Calculated properties

[r²SCAN] AlScSr₂O₆ (#225): formation energy per atom = -2.99 eV atom⁻¹